Q: What does LAK + Boltzmann transport with a constant mean free path give for K6ZnBi5 (Pmmn) (r2SCAN structure, axes a < c < b) (remark: not checked against measurements; without dispersion, so weakly bound layers or chains may lie too far apart; its Fermi surface is small, so slight doping could change this greatly)?
A: The three-axis-averaged transverse orbital Δρ/ρ(0) at Bℓ = 100 T nm (ℓ the mean free path) is 1.8 %, the three-axis-averaged transverse orbital Δρ/ρ(0) at Bℓ = 1000 T nm (ℓ the mean free path) is 110 %, the orbital Δρ_∥/ρ_0 averaged over three axes at Bℓ = 100 T·nm is 1.6 % and the orbital Δρ_∥/ρ_0 averaged over three axes at Bℓ = 1000 T·nm is 50 %.

Q: What does HSE06 + Boltzmann transport with a constant mean free path give for Bi4I (C2/m) (r2SCAN structure, axes b < c < a) (remark: not checked against measurements; without dispersion, so weakly bound layers or chains may lie too far apart)?
A: The three-axis-averaged transverse orbital Δρ/ρ(0) at Bℓ = 100 T nm (ℓ the mean free path) is 4.5 %, the three-axis-averaged transverse orbital Δρ/ρ(0) at Bℓ = 1000 T nm (ℓ the mean free path) is 98 %, the orbital Δρ_∥/ρ_0 averaged over three axes at Bℓ = 100 T·nm is 3.0 % and the orbital Δρ_∥/ρ_0 averaged over three axes at Bℓ = 1000 T·nm is 54 %.

Task: estimate the PBEsol + Boltzmann transport with a constant mean free path result for YNiP (P63/mmc) (r2SCAN structure) (remark: not checked against measurements).
Answer: three-axis-averaged transverse orbital Δρ/ρ(0) at Bℓ = 100 T nm (ℓ the mean free path) 0.40 %, three-axis-averaged transverse orbital Δρ/ρ(0) at Bℓ = 1000 T nm (ℓ the mean free path) 14 %, orbital Δρ_∥/ρ_0 averaged over three axes at Bℓ = 100 T·nm 0.12 % and orbital Δρ_∥/ρ_0 averaged over three axes at Bℓ = 1000 T·nm 4.3 %

Q: What does r²SCAN + Boltzmann transport with a constant mean free path give for LaIrP (I41md) (r2SCAN structure) (remark: not checked against measurements)?
A: The three-axis-averaged transverse orbital Δρ/ρ(0) at Bℓ = 100 T nm (ℓ the mean free path) is 2.0 %, the three-axis-averaged transverse orbital Δρ/ρ(0) at Bℓ = 1000 T nm (ℓ the mean free path) is 48 %, the orbital Δρ_∥/ρ_0 averaged over three axes at Bℓ = 100 T·nm is 0.55 % and the orbital Δρ_∥/ρ_0 averaged over three axes at Bℓ = 1000 T·nm is 11 %.

Q: What does PBEsol + Boltzmann transport with a constant mean free path give for CsCl-type CaHg (Pm-3m) (r2SCAN structure) (remark: not checked against measurements)?
A: The three-axis-averaged transverse orbital Δρ/ρ(0) at Bℓ = 100 T nm (ℓ the mean free path) is 1.5 %, the three-axis-averaged transverse orbital Δρ/ρ(0) at Bℓ = 1000 T nm (ℓ the mean free path) is 30 %, the orbital Δρ_∥/ρ_0 averaged over three axes at Bℓ = 100 T·nm is 0.30 % and the orbital Δρ_∥/ρ_0 averaged over three axes at Bℓ = 1000 T·nm is 4.9 %.

Task: estimate the PBEsol + Boltzmann transport with a constant mean free path result for L21 ScPd2In (r2SCAN structure) (remark: not checked against measurements; the lattice has imaginary phonons at 295 K in one or more functionals).
Answer: three-axis-averaged transverse orbital Δρ/ρ(0) at Bℓ = 100 T nm (ℓ the mean free path) 0.95 %, three-axis-averaged transverse orbital Δρ/ρ(0) at Bℓ = 1000 T nm (ℓ the mean free path) 29 %, orbital Δρ_∥/ρ_0 averaged over three axes at Bℓ = 100 T·nm 0.32 % and orbital Δρ_∥/ρ_0 averaged over three axes at Bℓ = 1000 T·nm 8.7 %

Task: estimate the r²SCAN+SOC + Boltzmann transport with a constant mean free path result for TaPd (P4/nmm) (r2SCAN structure) (remark: not checked against measurements).
Answer: three-axis-averaged transverse orbital Δρ/ρ(0) at Bℓ = 100 T nm (ℓ the mean free path) 0.90 %, three-axis-averaged transverse orbital Δρ/ρ(0) at Bℓ = 1000 T nm (ℓ the mean free path) 28 %, orbital Δρ_∥/ρ_0 averaged over three axes at Bℓ = 100 T·nm 0.21 % and orbital Δρ_∥/ρ_0 averaged over three axes at Bℓ = 1000 T·nm 7.6 %

Task: estimate the HSE06 + Boltzmann transport with a constant mean free path result for AlB2-type CaGa2 (P6/mmm) (r2SCAN structure) (remark: not checked against measurements; the lattice has imaginary phonons at 295 K in one or more functionals).
Answer: three-axis-averaged transverse orbital Δρ/ρ(0) at Bℓ = 100 T nm (ℓ the mean free path) 0.46 %, three-axis-averaged transverse orbital Δρ/ρ(0) at Bℓ = 1000 T nm (ℓ the mean free path) 21 %, orbital Δρ_∥/ρ_0 averaged over three axes at Bℓ = 100 T·nm 0.11 % and orbital Δρ_∥/ρ_0 averaged over three axes at Bℓ = 1000 T·nm 5.9 %

Task: estimate the r²SCAN + Boltzmann transport with a constant mean free path result for LaRhSi (P213) (r2SCAN structure) (remark: not checked against measurements).
Answer: three-axis-averaged transverse orbital Δρ/ρ(0) at Bℓ = 100 T nm (ℓ the mean free path) 0.71 %, three-axis-averaged transverse orbital Δρ/ρ(0) at Bℓ = 1000 T nm (ℓ the mean free path) 41 %, orbital Δρ_∥/ρ_0 averaged over three axes at Bℓ = 100 T·nm 0.30 % and orbital Δρ_∥/ρ_0 averaged over three axes at Bℓ = 1000 T·nm 12 %

Q: What does PBEsol + Boltzmann transport with a constant mean free path give for Pt5CdAs (P4/mmm) (r2SCAN structure) (remark: not checked against measurements)?
A: The three-axis-averaged transverse orbital Δρ/ρ(0) at Bℓ = 100 T nm (ℓ the mean free path) is 1.9 %, the three-axis-averaged transverse orbital Δρ/ρ(0) at Bℓ = 1000 T nm (ℓ the mean free path) is 38 %, the orbital Δρ_∥/ρ_0 averaged over three axes at Bℓ = 100 T·nm is 0.73 % and the orbital Δρ_∥/ρ_0 averaged over three axes at Bℓ = 1000 T·nm is 15 %.

Task: estimate the LAK + Boltzmann transport with a constant mean free path result for Nb3Be2 (P4/mbm) (r2SCAN structure) (remark: not checked against measurements).
Answer: three-axis-averaged transverse orbital Δρ/ρ(0) at Bℓ = 100 T nm (ℓ the mean free path) 1.8 %, three-axis-averaged transverse orbital Δρ/ρ(0) at Bℓ = 1000 T nm (ℓ the mean free path) 40 %, orbital Δρ_∥/ρ_0 averaged over three axes at Bℓ = 100 T·nm 0.51 % and orbital Δρ_∥/ρ_0 averaged over three axes at Bℓ = 1000 T·nm 8.7 %

Q: What does r²SCAN+SOC + Boltzmann transport with a constant mean free path give for monoclinic LaPt2Ge2 (P21/c) (r2SCAN structure, axes b < c < a) (remark: not checked against measurements)?
A: The three-axis-averaged transverse orbital Δρ/ρ(0) at Bℓ = 100 T nm (ℓ the mean free path) is 3.7 %, the three-axis-averaged transverse orbital Δρ/ρ(0) at Bℓ = 1000 T nm (ℓ the mean free path) is 88 %, the orbital Δρ_∥/ρ_0 averaged over three axes at Bℓ = 100 T·nm is 1.8 % and the orbital Δρ_∥/ρ_0 averaged over three axes at Bℓ = 1000 T·nm is 28 %.

Q: What does HSE06 + Boltzmann transport with a constant mean free path give for Hf5NiSn3 (P63/mcm) (r2SCAN structure) (remark: not checked against measurements)?
A: The three-axis-averaged transverse orbital Δρ/ρ(0) at Bℓ = 100 T nm (ℓ the mean free path) is 3.8 %, the three-axis-averaged transverse orbital Δρ/ρ(0) at Bℓ = 1000 T nm (ℓ the mean free path) is 87 %, the orbital Δρ_∥/ρ_0 averaged over three axes at Bℓ = 100 T·nm is 1.9 % and the orbital Δρ_∥/ρ_0 averaged over three axes at Bℓ = 1000 T·nm is 33 %.

Task: estimate the r²SCAN + Boltzmann transport with a constant mean free path result for TiIr (P4/mmm) (r2SCAN structure) (remark: not checked against measurements; the lattice has imaginary phonons at 295 K in one or more functionals).
Answer: three-axis-averaged transverse orbital Δρ/ρ(0) at Bℓ = 100 T nm (ℓ the mean free path) 0.44 %, three-axis-averaged transverse orbital Δρ/ρ(0) at Bℓ = 1000 T nm (ℓ the mean free path) 19 %, orbital Δρ_∥/ρ_0 averaged over three axes at Bℓ = 100 T·nm 0.13 % and orbital Δρ_∥/ρ_0 averaged over three axes at Bℓ = 1000 T·nm 3.7 %

Q: What does LAK + Boltzmann transport with a constant mean free path give for YNiGa2 (Cmcm) (r2SCAN structure, axes a < c < b) (remark: not checked against measurements)?
A: The three-axis-averaged transverse orbital Δρ/ρ(0) at Bℓ = 100 T nm (ℓ the mean free path) is 0.98 %, the three-axis-averaged transverse orbital Δρ/ρ(0) at Bℓ = 1000 T nm (ℓ the mean free path) is 23 %, the orbital Δρ_∥/ρ_0 averaged over three axes at Bℓ = 100 T·nm is 0.24 % and the orbital Δρ_∥/ρ_0 averaged over three axes at Bℓ = 1000 T·nm is 6.6 %.

Q: What does LAK + Boltzmann transport with a constant mean free path give for LaRhGe3 (I4mm) (r2SCAN structure) (remark: not checked against measurements)?
A: The three-axis-averaged transverse orbital Δρ/ρ(0) at Bℓ = 100 T nm (ℓ the mean free path) is 1.1 %, the three-axis-averaged transverse orbital Δρ/ρ(0) at Bℓ = 1000 T nm (ℓ the mean free path) is 33 %, the orbital Δρ_∥/ρ_0 averaged over three axes at Bℓ = 100 T·nm is 0.56 % and the orbital Δρ_∥/ρ_0 averaged over three axes at Bℓ = 1000 T·nm is 12 %.

Task: estimate the PBEsol + Boltzmann transport with a constant mean free path result for LiPt7 (Fm-3m) (r2SCAN structure) (remark: not checked against measurements).
Answer: three-axis-averaged transverse orbital Δρ/ρ(0) at Bℓ = 100 T nm (ℓ the mean free path) 4.4 %, three-axis-averaged transverse orbital Δρ/ρ(0) at Bℓ = 1000 T nm (ℓ the mean free path) 66 %, orbital Δρ_∥/ρ_0 averaged over three axes at Bℓ = 100 T·nm 3.2 % and orbital Δρ_∥/ρ_0 averaged over three axes at Bℓ = 1000 T·nm 44 %

Task: estimate the PBEsol + Boltzmann transport with a constant mean free path result for B2 LuAu (r2SCAN structure) (remark: not checked against measurements).
Answer: three-axis-averaged transverse orbital Δρ/ρ(0) at Bℓ = 100 T nm (ℓ the mean free path) 0.85 %, three-axis-averaged transverse orbital Δρ/ρ(0) at Bℓ = 1000 T nm (ℓ the mean free path) 22 %, orbital Δρ_∥/ρ_0 averaged over three axes at Bℓ = 100 T·nm 0.31 % and orbital Δρ_∥/ρ_0 averaged over three axes at Bℓ = 1000 T·nm 7.8 %

Task: estimate the LAK + Boltzmann transport with a constant mean free path result for Cu3P (cuprous phosphide) (P-3m1) (r2SCAN structure) (remark: not checked against measurements; the lattice has imaginary phonons at 295 K in one or more functionals).
Answer: three-axis-averaged transverse orbital Δρ/ρ(0) at Bℓ = 100 T nm (ℓ the mean free path) 0.97 %, three-axis-averaged transverse orbital Δρ/ρ(0) at Bℓ = 1000 T nm (ℓ the mean free path) 32 %, orbital Δρ_∥/ρ_0 averaged over three axes at Bℓ = 100 T·nm 0.40 % and orbital Δρ_∥/ρ_0 averaged over three axes at Bℓ = 1000 T·nm 13 %

Task: estimate the r²SCAN + Boltzmann transport with a constant mean free path result for NaPt3O4 (Pm-3n) (r2SCAN structure) (remark: not checked against measurements).
Answer: three-axis-averaged transverse orbital Δρ/ρ(0) at Bℓ = 100 T nm (ℓ the mean free path) 1.4 %, three-axis-averaged transverse orbital Δρ/ρ(0) at Bℓ = 1000 T nm (ℓ the mean free path) 32 %, orbital Δρ_∥/ρ_0 averaged over three axes at Bℓ = 100 T·nm 0.17 % and orbital Δρ_∥/ρ_0 averaged over three axes at Bℓ = 1000 T·nm 1.9 %

Q: What does PBEsol + Boltzmann transport with a constant mean free path give for LuNi2Ge2 (I4/mmm) (r2SCAN structure) (remark: not checked against measurements)?
A: The three-axis-averaged transverse orbital Δρ/ρ(0) at Bℓ = 100 T nm (ℓ the mean free path) is 0.96 %, the three-axis-averaged transverse orbital Δρ/ρ(0) at Bℓ = 1000 T nm (ℓ the mean free path) is 22 %, the orbital Δρ_∥/ρ_0 averaged over three axes at Bℓ = 100 T·nm is 0.49 % and the orbital Δρ_∥/ρ_0 averaged over three axes at Bℓ = 1000 T·nm is 11 %.

Q: What does r²SCAN+SOC + Boltzmann transport with a constant mean free path give for LiCu2Sn (P63/mmc) (r2SCAN structure) (remark: not checked against measurements)?
A: The three-axis-averaged transverse orbital Δρ/ρ(0) at Bℓ = 100 T nm (ℓ the mean free path) is 1.5 %, the three-axis-averaged transverse orbital Δρ/ρ(0) at Bℓ = 1000 T nm (ℓ the mean free path) is 29 %, the orbital Δρ_∥/ρ_0 averaged over three axes at Bℓ = 100 T·nm is 0.32 % and the orbital Δρ_∥/ρ_0 averaged over three axes at Bℓ = 1000 T·nm is 5.7 %.

Q: What does HSE06 + Boltzmann transport with a constant mean free path give for LaRhZn (Pnma) (r2SCAN structure, axes b < a < c) (remark: not checked against measurements)?
A: The three-axis-averaged transverse orbital Δρ/ρ(0) at Bℓ = 100 T nm (ℓ the mean free path) is 2.9 %, the three-axis-averaged transverse orbital Δρ/ρ(0) at Bℓ = 1000 T nm (ℓ the mean free path) is 55 %, the orbital Δρ_∥/ρ_0 averaged over three axes at Bℓ = 100 T·nm is 1.3 % and the orbital Δρ_∥/ρ_0 averaged over three axes at Bℓ = 1000 T·nm is 26 %.

Task: estimate the r²SCAN + Boltzmann transport with a constant mean free path result for LaRh2B2C (I4/mmm) (r2SCAN structure) (remark: not checked against measurements).
Answer: three-axis-averaged transverse orbital Δρ/ρ(0) at Bℓ = 100 T nm (ℓ the mean free path) 0.98 %, three-axis-averaged transverse orbital Δρ/ρ(0) at Bℓ = 1000 T nm (ℓ the mean free path) 28 %, orbital Δρ_∥/ρ_0 averaged over three axes at Bℓ = 100 T·nm 0.21 % and orbital Δρ_∥/ρ_0 averaged over three axes at Bℓ = 1000 T·nm 7.1 %